Calculated properties

Calculations on an O atom (neighbours Ga at 1.81 Å (which has 4 O), Zn at 2.06 Å (3 O), In at 2.44 Å (6 O), In at 2.44 Å (6 O); 3.13 Å from the defect) at an O vacancy with one H 2.1 Å away (charge -1; as H on metal; the missing O was bonded to 3 In and 1 Zn; the metals nearest to the vacant site are Zn at 1.7 Å, In at 1.7 Å, In at 2.1 Å, In at 2.6 Å and Zn at 3.6 Å) in amorphous In-Ga-Zn oxide (In:Ga:Zn = 2:1:2) with LAK ΔSCF on r2SCAN geometries (remark: not checked against measurements; a learned potential made the glass; it may ionize in a larger cell; metals trap two of the electrons, and in HSE06 such forms are almost never as stable as charge +1; without the cell's charged background, about 0.2 eV higher per unit of positive charge) yield an O 1s core-level binding energy shift relative to the O average in the defect-free film of 0.14 eV.